Simulation summary

Compound  Symmetry  Method  Result
tetragonal Zn2Cu4MgSc  P4/mmm  DFT (r2SCAN)  field gradient Vzz (Sc) -0.75 ×10²¹ V/m²; field gradient's asymmetry (Sc) 0.00; quadrupole coupling size (Sc) 3.97 MHz; highest NQR line (Sc) 0.851 MHz; field gradient Vzz (Mg) 0.38 ×10²¹ V/m²; field gradient's asymmetry (Mg) 0.00
Ti5Mo2Rh  Pbam  DFT (r2SCAN)  theoretical band gap 0.0 eV
orthorhombic Ir5NbTi2  Pbam  DFT (r2SCAN)  formation energy -0.8 eV per atom
tetragonal AuGeSb2  I-42d  r²SCAN+rVV10  formation energy 0.1 eV per atom
rhombohedral RuFe3Nb2  R-3m  r²SCAN+SOC  orbital moments (spins along c, Nb) -0.001 μB; orbital moments (spins along c, Fe) 0.047 μB; orbital moments (spins along a, Nb) -0.003 μB; orbital moments (spins along a, Fe) 0.053 μB
CrCoB  Pnma  DFT (r2SCAN)  volume 9 Å³ per atom
orthorhombic Ga3InBa2  Fmmm  DFT (r2SCAN)  electrons per atom (filled shells, Ba 5p) 6.0; band centre from the Fermi level (filled shells, Ba 5p) -13.78 eV; electrons per atom (filled shells, In 5s) 1.2; band centre from the Fermi level (filled shells, In 5s) -5.53 eV; electrons per atom (filled shells, In 5p) 2.5; band centre from the Fermi level (filled shells, In 5p) -1.90 eV
triclinic InI2Br  P-1  r²SCAN+rVV10 shifted to the HSE06 gap  theoretical onset above band gap 0.29 eV; onset of direct absorption at 10 per μm 3.17 eV; direct absorption at 589 nm 0.00 per μm; efficiency of an ideal solar cell 0.5 μm thick by direct absorption 5.1 %
hexagonal InTa4C2As  P-6m2  DFT (r2SCAN)  volume 15 Å³ per atom
monoclinic CuV3P4O16  Pm  r²SCAN+U  effective density of valence states at 300 K 2.2e+20 per cm³; distance to the next valence band of its spin 0.11 eV; distance to the valence top of the other spin 1.07 eV
cubic Zr32C31  Pm-3m  DFT (r2SCAN)  volume 13 Å³ per atom
CsAgSeBr6  P312  r²SCAN+rVV10  field gradient Vzz (Cs) -5.45 ×10²¹ V/m²; field gradient's asymmetry (Cs) 0.00; quadrupole coupling size (Cs) 0.452 MHz; highest NQR line (Cs) 0.097 MHz; field gradient Vzz (Ag) 1.67 ×10²¹ V/m²; field gradient's asymmetry (Ag) 0.00